Simulation summary

When WSc2Ba3O9(10-10) surface (No. 164) is calculated with r²SCAN (remark: with the H2O split), the E_ads (H2O, metal/metalloid ion site) is -2.24 eV.